Computed values

* CdCe₂O₂Se₂ (No. 137), at 300 K: r2SCAN meta-GGA frequency below which heat is carried in 100 nm grains (50%) 67 cm-1, frequency below which heat is carried in 100 nm grains (90%) 346 cm-1
* BiMgBa₂Sb (No. 36): r²SCAN and r²SCAN+rVV10 highest polar longitudinal frequency 236 cm-1
* Gd₂BaTe₄ (No. 62), at 300 K: r²SCAN+rVV10 median speed (heat carriers along the best direction) 1.0 km/s, median lifetime (heat carriers along the best direction) 12 ps
* PtAsP (No. 198), holes: HSE06 + spin-orbit coupling highest power factor over relaxation time (300 K) 25 ×10¹⁰ W/(m K² s), highest power factor over relaxation time (600 K) 70 ×10¹⁰ W/(m K² s), highest power factor over relaxation time (900 K) 110 ×10¹⁰ W/(m K² s)
* K₃SbO₄ (No. 13): r2SCAN meta-GGA energy above hull 37 meV/atom, cohesive energy 3.76 eV/atom, density 3.88 g/cm³, formation energy with spin-orbit coupling -1.699 eV/atom
* WZr₃N₆ (No. 36): r2SCAN meta-GGA (remark: signs depend on the cell's orientation) Pockels coefficient (r23) -3.81 pm/V, Pockels coefficient (r33) 3.36 pm/V, Pockels coefficient (r42) -2.03 pm/V, Pockels coefficient (r13) -1.35 pm/V, Pockels coefficient (r51) -1.05 pm/V
* SnTiO₃ (No. 11), at 300 K: r²SCAN+rVV10 frequency below which heat is carried (50%) 54 cm-1, frequency below which heat is carried (90%) 311 cm-1
* CaSrTe₂ (No. 166): r²SCAN+rVV10 and r²SCAN strongest Raman line 113 cm-1, strongest Raman line percent of area 76, strongest Raman line efficiency 15 ×10⁻⁹ per cm per sr, total Raman efficiency 19 ×10⁻⁹ per cm per sr, mean electronic permittivity 5.65